r2SCAN on HSE06 geometries predicts that B on Si's site next to B on Si's site in 4H-SiC [P63mc] (4H polytype, charge -1, spin 1/2, on the hexagonal site of Si and the hexagonal site of Si, about C1 symmetry, nucleus: B with 3 C at 1.65 to 1.66 Å, part of the defect, 2.5 Å from the atom with the most spin) (remark: in a test radical the isotropic part was over 25% off the all-electron value) has an a_iso(¹¹B) of -4.59 MHz and an axial part b of the boron-11 hyperfine tensor (where A∥ = a + 2b) of 2.88 MHz. RPBE gives B at the coincidence interface of Ir(111) with Ti-terminated TiN(111) (one solute atom per 1.02 nm², matched at 16:13 surface cells, rotated by 13.9°, TiN strained by 0.8% and 0.8%) (remark: the same calculation in r2SCAN missed its lab check; an idealized interface, with no sites tried inside the TiN; the conductor would break within itself first) a Rice-Wang change in work of separation per solute atom, solute on the TiN fracture surface (negative if embrittling) of 0.74 eV. ωB97M-V//ωB97X-D3(BJ) predicts that the reactant complex of the gas-phase reaction Si(CH3)3(N(CH3)2) + Si(OH)(OSiH3)3 → Si(CH3)3(OSi(OSiH3)3) + HN(CH3)2 (singlet; second reactant: a molecular model of a lone silanol; surface modeled: silica) (remark: not checked against measurements) has an enthalpy relative to the separated reactants at 298 K of -50.5 kJ mol⁻¹. LDA gives polar orthorhombic (Pca21) ZrO2 with Te on 6.25% of the cation sites (stress-free, one quasi-random Zr30Te2O64 cell) (remark: not checked against measurements) a calculated energy gap (counting any defect levels) of 3.1 eV. r2SCAN gives S substituting for Ni at the coincidence interface of Si-terminated NiSi2(111) with Ti-terminated TiN(111) (0.88 nm² of interface per solute atom, surface cell ratio 7:12, relative rotation 10.9°, residual TiN strain -2.8% / -2.8%) (remark: not checked against measurements; an idealized interface, with no sites tried inside the TiN; the solute relaxes over 1 Å off that site) an E_seg,min (from a substitutional site in bulk NiSi2, negative if bound) of -2.68 eV. r2SCAN gives a free-standing 0.37 nm thick (101) film of Mo2N [I41/amd] (6 atomic layers, both faces Mo-terminated and cut 0.94 Å above the next Mo/N layer) (remark: this method missed its lab check on elements' work functions; magnetic here, unlike the bulk, perhaps spuriously) a workfunction ϕ of 3.74 eV. transition-state theory on r2SCAN+rVV10 gives the etch step NF3(g) → 2 F (each on 1 Hf) + NF (on 1 O) (NF3 breaking its N-F bond) on bare amorphous HfO2 (1.19 nm² cell) (remark: not checked against measurements; one patch of a glass that a learned potential made) a log10 of the pseudo-first-order rate constant in s⁻¹ per free site, from the gas at 1 Torr and 600 °C of 4.6. r2SCAN predicts that an As-for-N substitution in cubic BN (remark: this charge state isn't settled) has a Q_Bader(As), q = +2 of -0.68 e. r2SCAN gives an O vacancy near the interface of orthorhombic Hf0.5Zr0.5O2(100) on amorphous SiO2 (1.8 Å into the orthorhombic Hf0.5Zr0.5O2 from interface 1, at a site bonded to 2 Hf + 1 Zr) (remark: one site in one model; shallow levels aren't counted; the defect moves or rebonds away from this site) a thermodynamically stable charge state at EF = E_VBM of orthorhombic Hf0.5Zr0.5O2 of 2 e and a favoured charge state with the Fermi level at the conduction band edge of orthorhombic Hf0.5Zr0.5O2 of -2 e. r2SCAN gives the H-B pair (H_i–B_Si) in sinoite (Si2N2O) (charge 0, C1 symmetry, atom: the defect's H, with 1 O as neighbours) an on-site IFC along the stiffest principal axis (rest of the lattice fixed) of 50.3 eV/Å², an on-site force constant along the intermediate principal axis (all other atoms fixed) of 2.64 eV/Å², a minimum principal value of the onsite force-constant tensor Φii (all other atoms clamped) of 0.37 eV/Å² and a H − D isotopic difference in harmonic zero-point vibrational energy (ZPVE) of 85 meV. HISS gives V_O near the a-Al2O3/a-InGa3Zn2O8 interface (0.8 Å into the amorphous InGa3Zn2O8 from interface 2, total charge +1, reaction: H in the O vacancy → the vacancy + H on a nearby anion) (remark: one path at one site in one model; not checked against measurements) an activation barrier in the forward direction of 2.19 eV, a barrier height for the reverse reaction of 1.06 eV and a reaction energy of 1.13 eV. LDA on PBEsol geometries gives randomly located hydrogen interstitial defects (H_i) in Al [Fm-3m] (2.9 for every 100 atomic sites of the perfect crystal) a g(EF), electronic density of states per atom at the Fermi level of 0.40 states/(eV atom). ωB97X-D3(BJ) predicts that the product complex of the gas-phase protolysis Cu(iPr-amd) + CH3OH → Cu(CH3O) + HiPr-amd (singlet; HiPr-amd: N,N'-diisopropylacetamidine, iPr-amd: N,N'-diisopropylacetamidinate) has a r(Cu–N) of the scissile bond of 1.91 Å, a Mayer bond order of the Cu–N bond broken in the reaction of 0.60, a r(H–O) of the scissile bond of 5.52 Å, a Mayer bond order of the H–O bond broken in the reaction of 0.00, a r(Cu–O) for the bond made in the reaction of 1.81 Å and a Mayer bond order of the Cu–O bond formed in the reaction of 0.86. r2SCAN+rVV10 predicts that the reaction [C2H3O2]* + HfCp(NMe2)3 → NMe2* + [C2H3O2]Hf(C5H5)(NMe2)2* (HfCp(NMe2)3 = (cyclopentadienyl)tris(dimethylamido)hafnium) at a full inhibitor layer of acetic acid (bound by AcOH → C2H3O2* + ½ H2; 6.7 per nm²), less one molecule per cell, on Cu (111), bare (supercell area of 1.48 nm²) (remark: an unconfirmed saddle) has a reacting Hf···O separation at the transition state of 2.10 Å, a reacting Hf···N separation at the transition state of 2.89 Å and a reacting N···Cu separation at the transition state of 2.03 Å. HSE06 ΔSCF gives a Zr atom (bonded to 5 O at 2.04 to 2.48 Å; 2.5 Å from the defect's centre; 2.0 Å into the amorphous ZrO2 from the interface) at an O vacancy (charge 0; 3.1 Å into the amorphous ZrO2 from the interface) in a stack of bilayer of a-ZrO2 on top of a-Al2O3 (remark: atoms' shifts narrowly missed their lab check; one small model of the interface; includes a wider rearrangement of the stack) a Zr 3d binding energy shift relative to the average inside the defect-free amorphous ZrO2 of -1.80 eV. rev-vdW-DF2 predicts that an ethylbenzene adlayer on Mo(110) (1.75 nm² cell, PhEt: ethylbenzene) has a work function at a coverage of 2.3 per nm² of 3.38 eV and an average QTAIM (Bader) charge per adsorbate at 2.3 nm⁻² of -1.09 e. LDA predicts that wz-GaN with a cation-site Lu concentration of 50% (no applied stress, one SQS realization with cell contents Ga24Lu24N48, uniformly poled (one domain)) (remark: the same calculation in r2SCAN+rVV10 missed its lab check) has a 33 component of the piezoelectric strain tensor d of 37.3 pm/V, a 31 component of the piezoelectric strain tensor d of -14.3 pm/V, a 15 component of the piezoelectric strain tensor d of -3.0 pm/V and a thin-film piezoelectric coefficient d33,f along c, substrate-clamped of 15.09 pm/V. HSE06-D3(BJ)//r2SCAN+rVV10 predicts that the ligand transfer F* + SnCl4 → Cl* + SnFCl3, which hands Cl to a top Zn atom (originally bonded to 4 F and 1 O) on surface-fluorinated wurtzite ZnO(10-10), θ(F) = 11.9 nm⁻² (cell area 1.34 nm²) (remark: r2SCAN+rVV10 missed its lab check on barriers; a higher saddle may lie on the way; much of the barrier may be the way back from a partly reacted state; the surface is metastable, as it has a lower form) has an activation energy Ea, referenced to the adsorbed state of 0.56 eV, a transition-state energy vs. reactants at infinite separation of -0.36 eV, an Ea,rev (from the adsorbed products) of 0.85 eV and an Ea,overall (largest rise from any state to a later one, incl. desorption) of 0.95 eV. PBE0-D3(BJ)//ωB97X-D3(BJ) gives gaseous ClF2 (name: chlorine difluoride) (remark: not checked against measurements) a vertical IP of 12.56 eV, an adiabatic IE of 10.91 eV, a vertical electron affinity of 3.35 eV, an EA_ad of 4.48 eV and a VDE (anion) of 5.00 eV. r2SCAN+rVV10 on rescaled rev-vdW-DF2 geometries gives W in place of one Si atom in the top plane of the Si-terminated hexagonal MoSi2(10-11) surface (remark: the same calculation in rev-vdW-DF2 missed its lab check on pure metals) an E_sub (W replacing Si, solid W and Si as references) of 2.40 eV and a segregation energy ΔE_seg referenced to a like site 4.5 Å beneath the surface (negative values favour this site) of -0.25 eV. rev-vdW-DF2 gives CH3C(CH2)OH adsorbed on Ru(0001) a d_min(C–Ru), adsorbate C to surface Ru of 2.13 Å, a d_min(H–Ru), adsorbate H to surface Ru of 1.97 Å, a d_min(O–Ru), adsorbate O to surface Ru of 2.29 Å, a C–H bond length in the adsorbate of 1.15 Å, a longest intra-adsorbate C-C bond length of 1.50 Å and a C–O bond length in the adsorbate of 1.45 Å. optB88-vdW//r2SCAN+rVV10 gives Mo(CO)6 adsorbed on bare Pt(111) (1.07 nm² cell) (remark: not checked against measurements; a lower, reacted state exists; its electronic state is in doubt) a molecular ΔE_ads (negative for binding) of -2.15 eV. ωB97M-V//r2SCAN+rVV10 gives the reaction In* + 3 F* + H2(g) → In vacancy + InHF2(g) + HF(g) at a top In atom (originally bonded to 3 O and 3 F) on fluorinated (111) surface of cubic bixbyite In2O3, 3.4 F atoms/nm² (cell area 1.78 nm²) (remark: r2SCAN+rVV10 missed its lab check on which materials etch) a ΔE_overall per atom removed of 6.65 eV. binary-encounter-Bethe (BEB) theory on Hartree-Fock orbitals with an ωB97M-V threshold gives gaseous H2O (name: water) (remark: not checked against measurements) a total EI cross section (200 eV) of 2.03 Å², a total EI cross section (500 eV) of 1.27 Å² and a total EI cross section (1000 eV) of 0.790 Å². B3LYP-D4/C-PCM predicts that the aqueous species Al(OH)2(H2O)–NHAl(OH)2(H2O) (before any attack on the bond shown by the dash, its lowest tautomer has a proton moved) has a length of the Al–N bond to the leaving group of 1.929 Å. rev-vdW-DF2 predicts that adsorbed SiH2 on Rh(211) (remark: this method missed its lab check; some starts fell apart, so it may be short-lived) has an energy of formation from SiH4(g) and H2(g) of -2.16 eV. r2SCAN-D4//ωB97X-D3(BJ) predicts that the gas-phase dissociative ionization e⁻ + n-C4H10 → CH3CHCH2CH3⁺ + H + 2 e⁻ (parent molecule: butane) has a thermochemical threshold at 0 K of 11.16 eV. r2SCAN on r2SCAN+rVV10 geometries predicts that one triplet O2 molecule in amorphous SiCN:H dielectric whose H atomic fraction is 21% (represented by Si46N32C26H28) (bottleneck in one cell, ring of 9 Si + 4 C + 5 N, center 1.37 Å from the closest atom of the pristine glass, closest contact d(O–H) = 1.74 Å) (remark: not checked against measurements; the glass is a bond-switching model; the search can miss sites where the gas takes an electron or reacts; for the intact gas, which may also react with the glass; another electronic state may be lower) has an ETS − E_gas for permeation (TS: highest point of the easiest path through the glass, gas: free-gas reference state) of 2.06 eV and a diffusion energy barrier ΔE_diff (top of the easiest pathway through the glass, with the lowest-energy site as zero) of 1.85 eV. PBEsol + transition-state theory with r2SCAN vibrations gives ZrSi [Cmcm] (exactly stoichiometric) (remark: the same calculation in r2SCAN missed its lab check on diffusion in compounds; a lower path may exist) a diffusion activation energy Q in the b direction at 300 °C for net transport of entire formula units (not tracer diffusion) of 7.20 eV, a log10 Db of whole formula units (Db in cm²/s, net transport along b, not tracer) at 100 °C of -95.4, a log10 Db of whole formula units (Db in cm²/s, net transport along b, not tracer) at 300 °C of -61.5 and a log10 Db of whole formula units (Db in cm²/s, net transport along b, not tracer) at 400 °C of -52.1. ωB97X-D3(BJ) predicts that gaseous Co(MeCp)H (name: hydrido(methylcyclopentadienyl)cobalt) has a ZPE correction of 3.203 eV. PBEsol predicts that randomly distributed Os_Al substitutional defects in Al3Os2 [I4/mmm] (10% Al-site defects, equivalent to 6.0 in every 100 lattice sites, spins initialized ferromagnetically) has a d_min(Os–Os) of 2.48 Å, a shortest Os–Al distance of 2.46 Å and a d_min(Al–Al) of 2.62 Å. r2SCAN gives an O atom (bonded to 1 In, 1 Ga and 1 Zn; to 1 In and 2 Ga without the defect; 1.46 Å from the defect) at interstitial H (charge +1; as a hydroxyl; nearest metals Ga at 2.2 Å, Zn at 2.3 Å, Zn at 2.4 Å, In at 3.1 Å and Ga at 3.1 Å) in a-InGaZnO4 at a low density of 4.75 g/cm³ (remark: not checked against measurements; a learned potential made the glass; includes a lasting rearrangement of the glass; without the cell's charged background, about 0.2 eV higher per unit of positive charge; with the core hole its sign may differ) an O 1s BE shift (initial state only) vs. mean O BE of the defect-free film of 0.17 eV and an initial-state contribution to the O 1s binding energy shift, referenced to the same atom with no defect present of -0.12 eV.